Calculated properties

1. Ni3Co2Si10 (R-3m), +0.5% axial strain in the [0001] direction: PBEsol volume 12.7 Å³/atom